Computed values

Within LDA on r2SCAN+rVV10 geometries, a slab model of the tetragonal HfO<sub>2</sub> (101) surface (P42/nmc, free-standing, 6 cation layers) (indexed on a 3.6 × 3.6 × 5.2 Å cell, bare, doped with 1 Mg for Hf and 1 O vacancy per 45 Å² cell, dopants in the outermost cation layer) (remark: the same calculation in r2SCAN+rVV10 missed its lab check; includes the doped film's leaving its phase; includes the doped film's leaving its phase with the dopants in the middle) is found to have a segregation energy from the film's middle (negative if favorable) of -0.896 eV per Mg.
the 8-cation-layer α-Al<sub>2</sub>O<sub>3</sub>(10-10) slab (corundum, R-3c) in vacuum (indexed on a 4.8 × 4.8 × 13.0 Å cell, 2×1 cell, bare, doped with 2 Mg for Al and 1 O vacancy per 123 Å² cell, dopants in the outermost cation layer) was studied in LDA on r2SCAN+rVV10 geometries (remark: the same calculation in r2SCAN+rVV10 missed its lab check), where its segregation energy from the film's middle (negative if favorable) equals -0.960 eV per Mg.